First-principles data

| formula | case | theory | remark | result |
|---|---|---|---|---|
| Ge(100)-(2×1), with one H on each dimer atom | etch step (*Ge)2GeF2 + H2O(g) → (*Ge)GeF2(OH) + *GeH (H2O breaking the Ge-Ge back bond; once the site has reacted with 1 HF), 1.28 nm² cell | transition-state theory on HSE06-D3(BJ)//r²SCAN+rVV10 with a ωB97M-V cluster correction | r2SCAN+rVV10 missed its lab check on barriers | log10 of the rate of crossing the barrier in s⁻¹ (from the gas at 1 Torr, per free site, 25 °C) -20.2; log10 of the rate of crossing the barrier in s⁻¹ (from the gas at 1 Torr, per free site, 250 °C) -10.4; log10 of the rate of crossing the barrier in s⁻¹ (from the gas at 1 Torr, per free site, 600 °C) -5.1; log10 of the rate constant of crossing the barrier in s⁻¹ (from the adsorbed state, 25 °C) -16.1; log10 of the rate constant of crossing the barrier in s⁻¹ (from the adsorbed state, 250 °C) -4.3; log10 of the rate constant of crossing the barrier in s⁻¹ (from the adsorbed state, 600 °C) 2.0 |
| α-cristobalite SiO2(101) with 4.9 single silanols per nm² | reaction O-SiMe3* + SiH2Cl2 → O-SiH2Cl* + SiMe3Cl (inhibitor's displacement; following O-H* + SiMe3(NMe2) → O-SiMe3* + HNMe2; the grafted Si is bonded to one O of the surface), 1.63 nm² cell | transition-state theory on rev-vdW-DF2//r²SCAN+rVV10 | not checked against measurements | log10 of the rate of crossing the barrier in s⁻¹ (from the gas at 1 Torr, per free site, 100 °C) -25.4; log10 of the rate of crossing the barrier in s⁻¹ (from the gas at 1 Torr, per free site, 200 °C) -20.2; log10 of the rate of crossing the barrier in s⁻¹ (from the gas at 1 Torr, per free site, 300 °C) -16.7; log10 of the rate of crossing the barrier in s⁻¹ (from the gas at 1 Torr, per free site, 400 °C) -14.3; log10 of the rate constant of crossing the barrier in s⁻¹ (from the adsorbed state, 100 °C) -18.6; log10 of the rate constant of crossing the barrier in s⁻¹ (from the adsorbed state, 200 °C) -12.5 |
| dimerized Si(100)-(2×1) with one terminal Si-Cl bond per dimer atom | etch step (*O)(*Si)(*SiCl)SiCl + HCl(g) → (*O)(*SiCl)SiCl2 + *SiH (HCl breaking the Si-Si back bond; O inserted in one of its back bonds), simulation cell of 1.18 nm² | transition-state theory on HSE06-D3(BJ)//r²SCAN+rVV10 with a ωB97M-V cluster correction | r2SCAN+rVV10 missed its lab check on barriers; a lower path may exist | log10 of the rate of crossing the barrier in s⁻¹ (from the gas at 1 Torr, per free site, 25 °C) -30.8; log10 of the rate of crossing the barrier in s⁻¹ (from the gas at 1 Torr, per free site, 250 °C) -16.2; log10 of the rate of crossing the barrier in s⁻¹ (from the gas at 1 Torr, per free site, 600 °C) -8.3; log10 of the rate constant of crossing the barrier in s⁻¹ (from the adsorbed state, 25 °C) -24.6 |
| clean 2×1 surface of pseudomorphic Si0.5Ge0.5(001) with the Si in-plane lattice parameter (in-plane strain −2.0%) | reaction SiH2Cl2(g) → SiHCl2* + H* (dissociative adsorption) at the two atoms of one dimer (bare Ge and bare Ge), A = 2.36 nm² per surface cell | transition-state theory on rev-vdW-DF2//r²SCAN+rVV10 | r2SCAN+rVV10 missed its lab check on barriers; one random arrangement of the alloy | log10 of the rate of crossing the barrier in s⁻¹ (from the gas at 1 Torr, per free site, 400 °C) -1.4; log10 of the rate of crossing the barrier in s⁻¹ (from the gas at 1 Torr, per free site, 600 °C) -0.7; log10 of the rate of crossing the barrier in s⁻¹ (from the gas at 1 Torr, per free site, 800 °C) -0.3; log10 of the rate of crossing the barrier in s⁻¹ (from the gas at 1 Torr, per free site, 1000 °C) 0.1; log10 of the rate constant of crossing the barrier in s⁻¹ (from the adsorbed state, 400 °C) 7.1; log10 of the rate constant of crossing the barrier in s⁻¹ (from the adsorbed state, 600 °C) 8.2 |
| otherwise H-terminated 4H-SiC(000-1) with bilayer steps | reaction H2(g) + Cl* → H* + HCl(g) (exchange with a surface group; the two bonds swap partners) at a surface Si atom at a step's edge, H on an adjacent Si, 2.62 nm² surface cell | transition-state theory on ωB97M-V//r²SCAN+rVV10 | not checked against measurements | log10 of the rate of crossing the barrier in s⁻¹ (from the gas at 1 Torr, per free site, 1100 °C) -4.8; log10 of the rate of crossing the barrier in s⁻¹ (from the gas at 1 Torr, per free site, 1350 °C) -3.2; log10 of the rate of crossing the barrier in s⁻¹ (from the gas at 1 Torr, per free site, 1600 °C) -2.0 |
| NH2/NH-terminated β-Si3N4(0001) (6.0 NH2/nm², 6.0 NH/nm²) | etch step (*N)SiF3 + MeOH(g) → *NH + SiF3(OCH3)(g) (MeOH breaking the last Si-N back bond; once the site has reacted with 2 HF; the site also has a dative bond), simulation cell of 1.50 nm² | transition-state theory on HSE06-D3(BJ)//r²SCAN+rVV10 with a ωB97M-V cluster correction | r2SCAN+rVV10 missed its lab check on barriers; the reference surface relaxed to a lower form | log10 of the rate of crossing the barrier in s⁻¹ (from the gas at 1 Torr, per free site, 25 °C) -7.8; log10 of the rate of crossing the barrier in s⁻¹ (from the gas at 1 Torr, per free site, 250 °C) -4.2; log10 of the rate of crossing the barrier in s⁻¹ (from the gas at 1 Torr, per free site, 600 °C) -2.0; log10 of the rate constant of crossing the barrier in s⁻¹ (from the adsorbed state, 25 °C) -5.8; log10 of the rate constant of crossing the barrier in s⁻¹ (from the adsorbed state, 250 °C) 1.3; log10 of the rate constant of crossing the barrier in s⁻¹ (from the adsorbed state, 600 °C) 5.1 |
| fluorinated wurtzite ZnO(10-10) with 11.9 F/nm² | ligand transfer F* + GeCl4 → Cl* + GeFCl3, which hands Cl to a top Zn atom (originally bonded to 4 F and 1 O), surface area of 1.34 nm² per cell | transition-state theory on r²SCAN+rVV10 | this method missed its lab check on barriers; the surface is metastable, as it has a lower form | log10 of the rate of crossing the barrier in s⁻¹ (from the gas at 1 Torr, per free site, 150 °C) 0.8; log10 of the rate of crossing the barrier in s⁻¹ (from the gas at 1 Torr, per free site, 250 °C) 0.9; log10 of the rate of crossing the barrier in s⁻¹ (from the gas at 1 Torr, per free site, 350 °C) 0.9; log10 of the rate constant of crossing the barrier in s⁻¹ (from the adsorbed state, 150 °C) 5.9; log10 of the rate constant of crossing the barrier in s⁻¹ (from the adsorbed state, 250 °C) 7.0; log10 of the rate constant of crossing the barrier in s⁻¹ (from the adsorbed state, 350 °C) 7.8 |
| AlN(10-10), with one OH on each top Al and one H on each top N | etch step *Al + *OH + HBr(g) → *Al-Br + H2O(g) (HBr turning OH into H2O), 0.93 nm² cell | transition-state theory on HSE06-D3(BJ)//r²SCAN+rVV10 | not checked against measurements; a barrierless path may exist; a higher saddle may lie on the way; the saddle covers only a later part of the step; the surface is metastable, as it has a lower form | log10 of the rate of crossing the barrier in s⁻¹ (from the gas at 1 Torr, per free site, 25 °C) 3.1; log10 of the rate of crossing the barrier in s⁻¹ (from the gas at 1 Torr, per free site, 250 °C) 2.5; log10 of the rate of crossing the barrier in s⁻¹ (from the gas at 1 Torr, per free site, 600 °C) 2.3; log10 of the rate constant of crossing the barrier in s⁻¹ (from the start of the path, 25 °C) -0.5; log10 of the rate constant of crossing the barrier in s⁻¹ (from the start of the path, 250 °C) 5.2; log10 of the rate constant of crossing the barrier in s⁻¹ (from the start of the path, 600 °C) 8.3 |